{"formula": "reaction Mo(acac)2* + O* → Mo(acac)* + CH3C(O)2CHC(CH3)O* on Mo(110)", "case": "acac: acetylacetonate", "xc": "harmonic transition-state theory on r2SCAN+rVV10//rev-vdW-DF2", "remark": "the same calculation in rev-vdW-DF2 missed its lab check on barriers; the saddle has no imaginary mode on a rigid slab; the saddle is only one stage's, and another may be higher; DFT didn't follow the whole path", "200 °C forward rate constant per site at unit coverages, log10(k/s⁻¹)": -22.2, "300 °C forward rate constant per site at unit coverages, log10(k/s⁻¹)": -16.3, "400 °C forward rate constant per site at unit coverages, log10(k/s⁻¹)": -12.2, "log₁₀(k_−1/s⁻¹), reverse step, per site with θ = 1 for each reacting adsorbate, T = 300 °C": -0.5}
{"formula": "B20 PtAl", "sg": "P213, #198", "xc": "r2SCAN", "remark": "not checked against measurements", "ρ₀λ figure of merit in the constant-mean-free-path approximation [×10⁻¹⁶ Ω m²]": 37.3}
{"formula": "β-Si3N4", "case": "substitutional Zn impurity at the Si site, most favourable atomic arrangement for each defect charge", "xc": "DD-r2SCAN", "remark": "not checked against measurements", "relaxation volume of the defect with charge -2, electron chemical potential at the VBM [Å3]": 9.2, "relaxation volume in charge state -2 with the Fermi level at the conduction band minimum [Å3]": 4.7, "∂E^f/∂ε_biax, (001) plane, tensile ε > 0, q = -2, EF = VBM [meV/%]": -212, "rate of change of the formation energy with uniaxial-stress tensile strain along [100], q = -2, Fermi energy at the valence band edge, lowest value over orientations [meV/%]": -90, "strain coefficient of the formation energy (tension positive) for uniaxial loading along [100] with free lateral relaxation, most positive over orientations, charge -2, Fermi level at EV [meV/%]": -22}
{"formula": "a-InGaZnO4 at a low density of 4.75 g/cm³", "case": "Zn atom (neighbours O at 1.85, 1.88, 1.92 and 2.47 Å; nearest metal Ga at 2.94 Å; 3.18 Å from the defect) at interstitial H (charge +1; as a hydroxyl; nearest metals Ga at 2.4 Å, In at 2.7 Å, Zn at 2.9 Å, In at 2.9 Å and Zn at 3.2 Å)", "xc": "r2SCAN ΔSCF", "remark": "not checked against measurements; a learned potential made the glass; without the cell's charged background, about 0.2 eV higher per unit of positive charge", "Zn 2p chemical shift in binding energy, referenced to the average of all Zn sites in the defect-free film [eV]": 0.50}
{"formula": "interstitial-type H defect near the boundary of non-crystalline HfO2 on non-crystalline InGaZnO4", "case": "depth of 3.3 Å in amorphous HfO2 from interface 2, 1 O neighbor(s) in charge state +1, 1 Hf and 1 In neighbor(s) in charge state -1", "xc": "r2SCAN", "remark": "one site in one model; one charge is only metastable; its depth differs with its charge; the same calculation in HSE06 missed its lab check", "(+1/-1) charge transition level above the a-InGaZnO4 VBM [eV]": 2.77}
{"formula": "a-SiO2 with OH:Si = 1:6 (Si36O75H6 cell)", "case": "one CH4 molecule", "xc": "r2SCAN+rVV10", "remark": "not checked against measurements; the glass is a bond-switching model", "solution energy at the most stable site (relative to the free gas, negative if bound, median of 5 cells) [eV]": -0.31, "median of the minimum-energy-site solution energies of 5 cells (ZPVE included, free gas as reference, negative means bound) [eV]": -0.27}
{"formula": "pair of neutral Li and Sc atoms in vacuum", "case": "head-on approach along the lowest potential curve found, at the stated c.m. energy", "xc": "scalar-relativistic CCSD(T)", "remark": "not checked against measurements", "distance of closest approach r0 at E = 1 eV [angstrom]": 1.929, "distance of closest approach r0 at E = 3 eV [angstrom]": 1.549, "distance of closest approach r0 at E = 10 eV [angstrom]": 1.189, "distance of closest approach r0 at E = 30 eV [angstrom]": 0.925, "distance of closest approach r0 at E = 100 eV [angstrom]": 0.635, "distance of closest approach r0 at E = 300 eV [angstrom]": 0.4194}
{"formula": "MoCl4* → MoCl3* + Cl* on the Mo/N-terminated β-Mo2N(001) surface", "xc": "rev-vdW-DF2", "remark": "this method puts whole depositions too far uphill", "reaction energy relative to isolated adsorbed species, without coadsorbate interactions [eV]": 0.16}
{"formula": "bromine transfer from adsorbed Al(CH3CH(CH2)CH3)Br to the Al/Sc-terminated Al3Sc(111) surface leaving adsorbed Al(CH3CH(CH2)CH3)", "xc": "RPBE//rev-vdW-DF2", "remark": "this method puts whole depositions too far uphill", "reaction energy relative to isolated adsorbed species, without coadsorbate interactions [eV]": -0.06}
{"formula": "structurally distorted (100)-oriented cubic TaN with a bare surface", "case": "surface Ta atom (bonded to 5 N, and to O of the adsorbate; 0.5 Å below the adsorbate-free surface's top heavy atom; one of 2 alike) beside reacted acetylacetone (enol) (split into C5H7O (on Ta) and OH (on Ta)), adsorption density 0.65 nm⁻²", "xc": "r2SCAN+rVV10", "remark": "the thin slab distorts; the surface is metastable, as it has a lower form; other products may be lower", "Ta-N bond length (min) [angstrom]": 2.11, "maximum bond distance r_max(Ta–N) [angstrom]": 2.33, "Ta–O bond length to the adsorbate [angstrom]": 2.01}
{"formula": "aqueous conversion of [Hf(C2H2O3)(OH)2(H2O)3] (pentagonal bipyramidal, singlet, ligand bound by 1 alcohol O and 1 carboxyl O) to [Hf(C2H2O3)(OH)2(H2O)2] (octahedral, singlet, ligand bound by 1 alcohol O and 1 carboxyl O)", "case": "balanced by liquid water; ligand, in any protonation state: glycolate", "xc": "r2SCAN-D4/SMD//B3LYP-D4 with no outer waters", "remark": "not checked against measurements", "standard Gibbs energy difference (products − reactants) at 25 °C [kJ/mol]": -9.3}
{"formula": "OH/H-terminated Si(100)-(2×1) (one of each per dimer, all OH on the same side of the dimer row)", "case": "O atom (in C5H8O2; bonded to C, and to Si of the surface; accepting an H bond from O) of reacted acetylacetone (enol) (inserted into a surface Si-Si bond), adsorption density 0.85 nm⁻²", "xc": "r2SCAN ΔSCF on r2SCAN+rVV10 geometries", "remark": "other products may be lower", "EB(O 1s) (adsorbate-free surface E_vac = 0, calibrated to one experimental line) [eV]": 536.35}
{"formula": "zircon-type ZrSiO4", "case": "Si vacancy defect, most favourable atomic arrangement for each defect charge", "xc": "HSE06", "remark": "the same atoms are lower as another defect; a doubtful state; the supercell may bias an open shell's anisotropy; not checked against measurements", "formation energy sensitivity to equibiaxial tensile strain in the (001) plane for the defect with charge 0, ∂E_form/∂ε [meV/%]": -117, "strain derivative of the defect formation energy for uniaxial stress along [100] (tensile strain positive), charge state 0, minimum over defect orientations [meV/%]": -65, "strain sensitivity of the defect formation energy under [100] uniaxial tensile stress, signed maximum over orientations (q = 0) [meV/%]": -47}
{"formula": "gas-phase dissociation SiH2(NMe2)⁺ → SiH(NMe2)⁺ + H", "xc": "ωB97M-V//ωB97X-D3(BJ)", "remark": "not checked against measurements", "dissociation energy D_0 [eV]": 3.94}
{"formula": "bare Cu(111) slab", "case": "reaction TaCl5 → TaCl4* + Cl*, surface cell area 0.88 nm², p = 10 Pa", "xc": "transition-state theory on rev-vdW-DF2//r2SCAN+rVV10", "remark": "this method missed its lab check on sticking probabilities; the product can fall back, so it assumes a further step that takes 1 s", "lg(r_net / s⁻¹) per site, competing pathways excluded, T = 150 °C": 1.8, "lg(r_net / s⁻¹) per site, competing pathways excluded, T = 250 °C": -1.0, "lg(r_net / s⁻¹) per site, competing pathways excluded, T = 350 °C": -2.9, "lg(r_net / s⁻¹) per site, competing pathways excluded, T = 450 °C": -4.2}
{"formula": "non-crystalline In–Ga–Zn oxide with [In]:[Ga]:[Zn] = 10:1:1", "case": "O atom (neighbours In at 2.13 Å (which has 5 O), In at 2.15 Å (6 O), In at 2.19 Å (5 O), Zn at 2.24 Å (4 O)), defect-free, melt-quenched sample 2, broadened by 1 eV, energy scale aligned to the experimental peak of ZnO", "xc": "r2SCAN with a full core hole", "remark": "not checked against measurements; a learned potential made the glass", "O K-edge absorption cross section at the 1st of 2 peaks [Mb]": 1.14, "σ_peak (O K-edge, 2nd of 2 peaks) [Mb]": 0.74}
{"formula": "gas-phase proton-transfer reaction BBr3 + HCl → BBr2Cl + HBr", "xc": "r2SCAN-D4//ωB97X-D3(BJ)", "remark": "the same calculation in ωB97M-V missed its lab check on activation energies", "Δ‡H at 298 K (singlet PES, referenced to separated reactants) [kJ/mol]": 66.1}
{"formula": "ScAl7N8", "sg": "Cm", "case": "Ta on Sc's site, an ordered alloy", "xc": "r2SCAN with HSE06 band edges", "remark": "such peaks were too low in GaN", "luminescence band maximum for radiative capture of a hole by the defect with charge +1 [eV]": 2.97}
{"formula": "ZnO", "case": "pair made of an O vacancy defect and a Zn vacancy defect, charge +2, spin 1, about Cs symmetry, nucleus: Zn with 4 O at 1.94 to 2.01 Å, 2.01 Å from the atom with the most spin, mean of 2 alike, the lower in isotropic coupling's size of 2 such", "xc": "HSE06", "remark": "the isotropic part lacks core polarization", "smallest-magnitude principal value of the ⁶⁷Zn hyperfine tensor [MHz]": -8.14, "intermediate-magnitude principal value of the ⁶⁷Zn hyperfine tensor [MHz]": -8.84, "⁶⁷Zn HFC tensor eigenvalue of greatest magnitude [MHz]": -11.3}
{"formula": "oxygen interstitial impurity at the Σ75 asymmetric boundary in bcc tungsten ((3 -4 0)/(2 -11 10), 52.2° misorientation)", "case": "site at rank 3 of 117 in descending stability according to a machine-learned interatomic potential, solute atoms per area 0.66 nm⁻²", "xc": "LAK + Landauer transport", "remark": "the same calculation in r2SCAN missed its lab check on pure metals' clean boundaries", "ΔγGB (specific resistance change from the clean GB) [fΩ m²]": -0.052, "resistance-area product [fΩ m²]": 1.95, "mean probability of electron backscattering into the (3 -4 0) grain for incidence from that grain [%]": 58.2, "mean probability of electron backscattering into the (2 -11 10) grain for incidence from that grain [%]": 57.9, "Landauer G/A [×10¹⁵ S/m²]": 0.2972}
{"formula": "amorphous Ga-Zn mixed oxide with a molar Ga-to-Zn ratio of 1:5", "case": "H atom (neighbours Zn at 1.71 Å (which has 3 O), Zn at 1.72 Å (3 O); nearest O at 2.60 and 2.62 Å) at an O vacancy holding one H (charge 0; as H on metal; the missing O was bonded to 1 Ga and 3 Zn; nearest metals Ga at 1.7 Å, Zn at 2.0 Å, Zn at 2.0 Å, Zn at 2.2 Å and Zn at 3.1 Å)", "xc": "HSE06 on r2SCAN geometries", "remark": "not checked against measurements; a learned potential made the glass; this form is never the stable one in HSE06", "Fermi contact term of the ¹H hyperfine interaction [MHz]": 76.2, "principal ¹H hyperfine coupling constant of least magnitude [MHz]": 72.5, "¹H hyperfine interaction along the principal axis of second-strongest coupling [MHz]": 72.7, "largest-magnitude principal value of the ¹H hyperfine tensor [MHz]": 83.4}
{"formula": "defective α-AlF3(01-12) surface with one AlF3 added as an ad-unit", "case": "ligand transfer F* + HCl → Cl* + HF, which hands Cl to the added Al atom (originally bonded to 5 F), lateral cell area of 1.92 nm²", "xc": "r2SCAN+rVV10", "d(Cl–Al) of the new bond in the product [angstrom]": 2.06}
{"formula": "HCOOH adsorbed on a free monolayer of MoS2, with one top S in 16 missing", "case": "coverage 0.72 per nm², intact", "xc": "r2SCAN+rVV10", "net atoms-in-molecules (Bader) charge on the adsorbate [e]": -0.03, "vacuum level shift upon adsorption [eV]": -0.18}
{"formula": "oxygen vacancy with incorporated fluorine near the interface between amorphous HfO2 and the amorphous In3GaZn2O8 beneath it", "case": "in the amorphous HfO2, 0.0 Å away from interface 2", "xc": "r2SCAN", "remark": "one site in one model; includes a wider rearrangement of the stack; a lower structure may be missing; not checked against measurements", "E_bind (> 0 if bound) relative to interstitial F 5.7 Å into amorphous HfO2, EF at VBM (a-In3GaZn2O8) [eV]": 0.72, "F binding energy relative to interstitial F 5.7 Å into a-HfO2, positive if bound, EF at midgap of a-In3GaZn2O8 [eV]": 1.29, "EB, positive when bound, relative to interstitial F 5.7 Å deep in amorphous HfO2, EF = E_CBM of amorphous In3GaZn2O8 [eV]": 1.29}